Computed values

| Crystal | Space group | Functional | Computed E$_g$ [eV] |
|---|---|---|---|
| Y$_2$PdAs$_2$ | P6$_3$mc, no. 186 | DFT-PBEsol | 0.0 |